Formula; System; Functional; Remark; Ga 2p core-level binding energy shift relative to the Ga average in the defect-free film [eV]
amorphous InGaZnO4 of low density (5.24 g/cm³); "Ga atom (with a share of the trapped electrons; neighbours O at 1.91, 1.92 and 1.94 Å; nearest metal Zn at 2.51 Å; 1.72 Å from the defect) at an O vacancy holding one H (charge -1; as H on metal; the missing O was bonded to 1 Ga and 2 Zn; nearest metals Zn at 1.6 Å, Ga at 1.7 Å, Zn at 2.1 Å, Zn at 2.8 Å and Zn at 3.7 Å)"; LAK ΔSCF on r2SCAN geometries; "not checked against measurements; a learned potential made the glass; it may ionize in a larger cell; metals trap two of the electrons, and in HSE06 such forms are almost never as stable as charge +1; without the cell's charged background, about 0.2 eV higher per unit of positive charge"; -0.71